Calculated properties

formula	symmetry	system	theory	remark	result
Ag2LiAsSe4	I-4	-	DFT (r2SCAN)	-	harmonic mean of the directional hole effective masses 0.396 m_e
Sn2HfSiO6	R3, rhombohedral	(0001)-plane biaxial strain: -3%, cell clamped out of plane	rVV10	without LO-TO splitting	top zone-centre optical mode 705 cm⁻¹
TaZrC	P31m, trigonal	-	vdW-DF-cx	-	electronic DOS in a window of about ±0.2 eV centered on the Fermi energy 0.691 states/eV per atom
BaBi2O4	C2/m, monoclinic	(100) in-plane biaxial strain of +1.2%	RS-DDH	-	calculated E_g^dir 4.241 eV
NaAg2GaCl6	R3, rhombohedral	-	r2SCAN+SOC	-	calculated E_g^dir 2.556 eV
Sc2NiBi	Amm2	-	DFT (r2SCAN)	without LO-TO splitting	top zone-centre optical mode 224 cm⁻¹
Nb3Ru2Mo	Amm2	-	PET-OMat-S (machine-learned potential)	-	K_0 210 GPa
LiLu2NbO6	R3	on the lattice of LiSc2NbO6	r2SCAN+D3(BJ)-ATM	-	calculated E_g 4.22 eV
Tl3ClBr2	Immm, orthorhombic	-	DFT-PBEsol	-	V/N 34.1 A^3/atom
MoSi2-type Ti2Pd	-	under uniaxial strain of -0.75% in the [100] direction	hybrid DFT (HSE06)	-	electronic DOS in a window of about ±0.2 eV centered on the Fermi energy 0.472 states/eV per atom; mean Fermi velocity ⟨v_F⟩ 5.656 10⁵ m/s; E_strain 0.530 meV/atom; uniaxial stress σ (positive in tension) -1.416 GPa
Sc2AlN3	I4/mmm, tetragonal	under uniaxial strain of +2.25% in the [001] direction	DFT-PBEsol	doubtful: two programs disagree under PBEsol	frequency of the lowest Γ-point optical mode (negative values denote imaginary frequencies) 161.1 cm⁻¹
Sr4CaCdO6	C2/m, monoclinic	-	SevenNet-0 (machine-learned potential)	-	G_Hill 44.85 GPa; Hill-averaged Young's modulus 115.3 GPa; highest Γ-point phonon frequency of the simulation cell 417.0 cm⁻¹; Sr2CdO3–Sr2CaO3 mixing energy (P-3m1 endmembers as reference) -3.601 meV/atom; Poisson's ratio (Voigt–Reuss–Hill average) 0.285; aggregate compressional wave velocity V_P 5.419 km/s
MgCd5S2Te4	P3m1, trigonal	-	DFT-PBEsol	-	frequency of the lowest Γ-point optical mode (negative values denote imaginary frequencies) 19.05 cm⁻¹
MgLaY	I4mm, tetragonal	-	hybrid DFT (HSE06)	doubtful: the average over energy may be far from the value at the Fermi level itself, and can even change the other way	electronic DOS in a window of about ±0.2 eV centered on the Fermi energy 0.940 states/eV per atom
MgGaAlSeS2Te	P1, triclinic	(001) in-plane biaxial strain of -0.8%	DFT (LDA)	-	calculated E_g 1.99 eV
Ga3AlBAs5	Imm2	-	DFT-PBEsol	-	K_0 79 GPa